Computed values

Formula & System & Theory & Remark & Mean reaction energy per molecule [eV] & Reaction energy of putting back the most weakly held molecule [eV] \\
\hline
bare Cu(111) & full inhibitor layer of 1,2-ethanedithiol (bound by ethanedithiol → C2H5S2* + ½ H2), 1.48 nm² cell, 6.1 molecules per nm² & r2SCAN+rVV10 & this method missed its lab check on layers' densities and losses & -1.55 & -1.80 \\